{"compound": "Co(0001) (clean surface)", "system": "ordered monolayer of the carboxylic acid C3H6O2 (R-COOH → RCOO* + ½ H2, R = ethyl), surface density 4.76 molecules per nm², 1 in each cell", "method": "r2SCAN+rVV10 on rev-vdW-DF2 geometries", "remark": "not checked against measurements; uncertain by about 0.2 μB", "change in the ferromagnetic slab's spin moment on coating [μB per molecule]": 0.2}